Q: What does SevenNet-l3i5 (machine-learned potential) give for a nanosheet of TiSe2?
A: The average two-dimensional elastic modulus E_2D is 48.93 N/m.